Computed values

Calculations on AgCdKS2 in No. 13 with PBEsol yield an energy of formation of -0.7 eV/atom.
Calculations on chalcopyrite magnesium germanium diarsenide with r2SCAN yield an energy of formation of -0.4 eV/atom.
Calculations on LiPtVZn in No. 216 with RPA@r2SCAN yield an energy of formation of -0.4 eV/atom.
Calculations on Se5Sn3TeZn3 in No. 156 with BLYP (remark: doubtful: it includes the strain energy of another functional's geometry) yield an energy of formation of -0.4 eV/atom.
With vdW-DF2, we obtain for C3NNb2V2 in No. 166 an energy of formation of -0.6 eV/atom.
With GAM, we obtain for CuFeGe in No. 63 (remark: doubtful: it includes the strain energy of another functional's geometry) an energy of formation of 0.0 eV/atom.
Calculations on CaSe2 in C2/c with TM (remark: doubtful: it includes the strain energy of another functional's geometry) yield an energy of formation of -1.3 eV/atom.
With MACE-MPA-0 (machine-learned potential), we obtain for La3B2C2N2 in C2/m an energy of formation of -0.8 eV/atom.
With LDA, we obtain for NiPdPt2S8 in No. 2 (remark: doubtful: it includes the strain energy of another functional's geometry) an energy of formation of -0.5 eV/atom.
With r2SCAN, we obtain for FeLaS3 in No. 62 (remark: doubtful: it includes the strain energy of another functional's geometry) an energy of formation of -1.4 eV/atom.
With r2SCAN+rVV10, we obtain for C12Cl8N4S2 in No. 12 an energy of formation of 0.2 eV/atom.
Calculations on C4Mo2SiZr in No. 156 with PBEsol yield an energy of formation of 0.1 eV/atom.
With r2SCAN+rVV10, we obtain for Ga3InLa4O12 in No. 2 an energy of formation of -3.0 eV/atom.
Calculations on Cu2TiN2 in P-3m1 with r2SCAN yield an energy of formation of -0.5 eV/atom.
With MACE-MPA-0 (machine-learned potential), we obtain for Ni3Ti in No. 225 an energy of formation of -0.3 eV/atom. As measured, Ni3Ti (hexagonal, P63/mmc) has a formation enthalpy of -33.5 kcal/mol (298 K).
Calculations on As2Sb2Se3Te3 in No. 10 with LDA yield an energy of formation of -0.1 eV/atom.
Calculations on Ca3SeTe2 in No. 164 with LDA yield an energy of formation of -1.9 eV/atom.
Calculations on Fe2InMn in No. 123 with PET-OMat-S (machine-learned potential) yield an energy of formation of 0.2 eV/atom.
With SevenNet-l3i5+D3(BJ) (machine-learned potential), we obtain for C5H8BrIN2OS in P-1 an energy of formation of -0.3 eV/atom.
Calculations on CaCl6Ni in No. 148 with LDA yield an energy of formation of -1.3 eV/atom.
With r2SCAN, we obtain for AlAs2In3N2 in No. 25 an energy of formation of -0.2 eV/atom.
With PET-MAD-S 1.6 (machine-learned potential), we obtain for Pt3AuSb8 in R-3 an energy of formation of -0.4 eV/atom.
With SCAN, we obtain for AlGa2N4Y in No. 82 (remark: doubtful: it includes the strain energy of another functional's geometry) an energy of formation of -1.0 eV/atom.
Calculations on CrMn6V5 in No. 71 with r2SCAN yield an energy of formation of -0.1 eV/atom.
With PBEsol, we obtain for NaYIn2I6 in R3 an energy of formation of -1.2 eV/atom.
Calculations on C50H56F4N4S2 in No. 2 with rVV10 yield an energy of formation of -0.2 eV/atom.
Calculations on MnNi4Pt2 in No. 12 with LDA (remark: doubtful: it includes the strain energy of another functional's geometry) yield an energy of formation of 0.0 eV/atom.
With PBEsol, we obtain for CSi7Sn2 in No. 160 an energy of formation of 0.2 eV/atom.
With PET-OMat-S (machine-learned potential), we obtain for Hf2Pt2SSe7 in No. 156 (remark: doubtful: it includes the strain energy of another functional's geometry) an energy of formation of -0.9 eV/atom.
With PBEsol, we obtain for Cd3Hg2Se6Zn in No. 156 an energy of formation of -0.5 eV/atom.
Calculations on AsP3Si2Zn2 in No. 5 with PET-OMat-S (machine-learned potential) yield an energy of formation of -0.3 eV/atom.
Calculations on CuIn4Pd5 in No. 123 with SG4 (remark: doubtful: it includes the strain energy of another functional's geometry) yield an energy of formation of -0.5 eV/atom.